HCl-assisted oxidation by H2O2 in water of the Ge-Si bond in a Ge(SiH3)3-SiH3 cluster representing SiGe, one-step oxidation by 1 molar preassociated etchant with 3 added explicit waters; PBE0-D3(BJ)/SMD//B3LYP-D4 (remark: this method missed its lab check; the change with temperature is unreliable; ωB97M-V's barriers for Ge and SiGe are far above those from measured etch rates); log10 of the Eyring rate constant per bond (s⁻¹) at 80 °C and 1 M preassociated etchant -6.5